{"formula": "monoclinic zirconia", "case": "vacancy on O's site, fourfold O site, neutral, 1e20 defects/cm³", "xc": "PBEsol (partly with r2SCAN force constants) + T-matrix and Boltzmann transport", "remark": "the same calculation in r2SCAN missed its lab check; the host's anharmonic force constants fit less well than usual; a lower structure may have been missed; this charge state may not be the stable one", "avg. phonon-defect relaxation rate 1/τ_def (f = 1.5 THz) [ns⁻¹]": 0.64, "avg. phonon-defect relaxation rate 1/τ_def (f = 2 THz) [ns⁻¹]": 2.0, "avg. phonon-defect relaxation rate 1/τ_def (f = 3 THz) [ns⁻¹]": 12, "avg. phonon-defect relaxation rate 1/τ_def (f = 4 THz) [ns⁻¹]": 25, "avg. phonon-defect relaxation rate 1/τ_def (f = 6 THz) [ns⁻¹]": 29, "avg. phonon-defect relaxation rate 1/τ_def (f = 8 THz) [ns⁻¹]": 28}